Computed values

CrRu5 (space group P-62m); RPA@PBEsol (remark: doubtful: it includes the strain energy of another functional's geometry); formation energy: -0.01 eV per atom
HfZr2Ag (space group P4/mmm); PET-MAD-S 1.6 (machine-learned potential); lowest optical phonon at the zone centre (negative if imaginary): 86.72 cm⁻¹
IrAuS4 (space group P2/m); DFT-PBEsol; bulk modulus: 64 GPa
Pt2Al3 (space group P-3m1), +2.4% [0001] uniaxial strain; DFT-r2SCAN; volume: 16.1 Å³ per atom
Rh4Cu2In2BC (space group I4/mmm); rMGGAC; density of states within about 0.2 eV of the Fermi level: 0.311 states/eV per atom
CaLa2O4 (space group Cmcm); DFT-HSE06; formation energy: -3.27 eV per atom
CrMoC2 (space group P-6m2); DFT-r2SCAN; formation energy: -0.03 eV per atom
TiMnCrO6 (space group P312), +3.6% [0001]/[1-100] shear strain; PBEsol+DMFT (remark: not the ground state); largest lasting moment of a d shell in the paramagnet: 2.867 μB; largest instantaneous moment of a d shell: 3.083 μB
Cs2UO2Br4 (space group C2/m); BEEF-vdW; calculated smallest direct gap: 1.619 eV
Ti7Ga2O6 (space group C2/m); DFT-PBEsol; calculated band gap: 0.00 eV
SnInO4 (space group I-4m2); DFT (LDA); density of states within about 0.2 eV of the Fermi level: 1.150 states/eV per atom
Bi2SbSe4 (space group Imma); DFT-HSE06; calculated band gap: 0.00 eV
BiNbO4 (space group Cmc21), +1.5% equibiaxial strain in (001); DFT-HSE06; longest distance from O to its first shell of neighbours: 2.339 Å; strain normal to the (001) plane: -1.074 %
YRu2GaC (space group Cmcm); DFT-r2SCAN; density of states within about 0.2 eV of the Fermi level: 0.807 states/eV per atom
Ta5Nb4 (space group Fmmm); DFT-PBEsol (remark: without LO-TO splitting); highest zone-center phonon: 194 cm⁻¹
Hf6SnBi2 (space group P-62m), +1.5% uniaxial strain along [0001]; DFT-PBEsol; volume: 22.4 Å³ per atom
Au6InSn (space group P-6m2); DFT (LDA) (remark: doubtful: it includes the strain energy of another functional's geometry); formation energy: -0.09 eV per atom
Ru3PtNiAl5 (space group P4mm), +3% [001]/[100] shear strain; MACE-MPA-0 (machine-learned potential); energy relative to the unstrained cell: 3.766 meV/atom; shear stress: 2.987 GPa
Y2MnPt3Si4 (space group P-4m2); LDA+SOC; density of states within about 0.2 eV of the Fermi level: 0.508 states/eV per atom
RaNiCl6 (space group R-3m), constrained to the RaPdCl6 lattice; BEEF-vdW; bulk modulus: 13 GPa
HfSiSe (space group P4/nmm); PET-MAD-S 1.6 (machine-learned potential); shear modulus (Hill average): 60.26 GPa; Young's modulus (Hill average): 145.7 GPa; elastic constant C11: 229.3 GPa; elastic constant C12: 71.23 GPa; elastic constant C13: 64.84 GPa; elastic constant C33: 64.26 GPa
HoSH (space group P-6m2), on the lattice of HoSeH; PBEsol+SOC; magnetic moment: 1.27 μB per atom
anti-ThCr2Si2-type Gd2BiO2, -2% equibiaxial strain in (001); LDA+U+SOC; density of states within about 0.2 eV of the Fermi level: 0.129 states/eV per atom; largest spin moment on one atom: 6.818 μB; largest orbital moment on one atom, in size: 0.014 μB
Sc4BSb2 (space group I4/mmm), -1% equibiaxial strain in (100); DFT-r2SCAN; lattice constant c: 14.69 Å; density: 4.758 g/cm³; mean distance to the nearest neighbour: 2.471 Å; shortest distance from B to its first shell of neighbours: 2.256 Å; longest distance from B to its first shell of neighbours: 2.329 Å; strain normal to the (100) plane: 0.307 %
Mg2Cd2S3Se (space group P4/mmm); DFT-HSE06; calculated smallest direct gap: 1.803 eV
Cu6CoNi (space group P-6m2); PET-OMat-S (machine-learned potential) (remark: without LO-TO splitting); highest zone-center phonon: 265 cm⁻¹
Sc2NbB6 (space group P6/mmm); SCAN+rVV10; formation energy: -0.94 eV per atom
Cd3S2Te (space group Cm); evGW@r²SCAN; calculated band gap: 1.59 eV
TiV2TaC4 (space group P2/m); BEEF-vdW; calculated band gap: 0.00 eV
MnFeCo2Si2 (space group Pmc21); PBEsol+DMFT; largest lasting moment of a d shell in the paramagnet: 2.705 μB; largest instantaneous moment of a d shell: 3.051 μB
TaMo3S7Se (space group P3m1); DFT-r2SCAN; density of states within about 0.4 eV of the Fermi level: 0.183 states/eV per atom
Pd2Zn3 (space group P-3m1); DFT (LDA); density of states within about 0.2 eV of the Fermi level: 0.370 states/eV per atom